Computed values

Calculations on As on Si's site next to vanadium (V, which isn't a vacancy) on Si's site in 4H-SiC [P63mc] (4H polytype, charge 0, spin 1, on the hexagonal site of Si and the quasi-cubic site of Si, about Cs symmetry, nucleus: Si with 4 C at 1.83 to 1.91 Å, 3.1 Å from the atom with the most spin, mean of 2 alike) with DD-PBE0 on HSE06 geometries (remark: the isotropic part lacks core polarization) yield an isotropic ²⁹Si hyperfine coupling a of -15.0 MHz and an axial ²⁹Si hyperfine coupling b (A∥ = a + 2b) of -0.92 MHz.